DFT results

According to r2SCAN+rVV10, a neutral Ge-on-Sn antisite defect (site 1 of 2) in Sn2Ge6Se7Te (Pm, No. 6) (32-atom supercell) has an average nearest-neighbor outward relaxation at the defect site of -0.068 Å and a maximum atomic displacement in the host lattice of 0.089 Å. At the r²SCAN level, a neutral Nb-on-Al antisite defect in Sr3NbAl2O9 (P-3m1, No. 164) (45-atom supercell) shows an average nearest-neighbor outward relaxation at the defect site of 0.045 Å and a maximum atomic displacement in the host lattice of 0.129 Å. According to r²SCAN, a neutral missing Zr atom in Zr3Ta2Ge3 (P63/mcm, No. 193) (32-atom supercell) has an average nearest-neighbor outward relaxation at the defect site of -0.031 Å and a maximum atomic displacement in the host lattice of 0.142 Å. According to r²SCAN, a neutral Ni vacancy (site 3 of 4) in Ni9ZnGa2 (P4/mmm) (48-atom cell) has an average nearest-neighbor outward relaxation at the defect site of -0.026 Å and a maximum atomic displacement in the host lattice of 0.041 Å. According to HSE, a neutral missing N atom (site 3 of 4) in AlB6N7 (C2, No. 5) (56-atom supercell) has an average nearest-neighbor outward relaxation at the defect site of 0.053 Å and a maximum atomic displacement in the host lattice of 0.131 Å. According to r²SCAN, a neutral missing Hg atom (site 2 of 2) in MgCdHgS3 (Cm, No. 8) (24-atom supercell) has an average nearest-neighbor outward relaxation at the defect site of 0.009 Å and a maximum atomic displacement in the host lattice of 0.267 Å. At the r²SCAN level, a neutral Ga-on-La antisite defect in La2Pd4GaAs3 (P-4m2, No. 115) (30-atom supercell) shows an average nearest-neighbor outward relaxation at the defect site of -0.007 Å and a maximum atomic displacement in the host lattice of 0.090 Å. According to r²SCAN, a neutral missing vanadium atom in V2W (Fd-3m, No. 227) (24-atom supercell) has an average nearest-neighbor outward relaxation at the defect site of -0.194 Å and a maximum atomic displacement in the host lattice of 0.224 Å.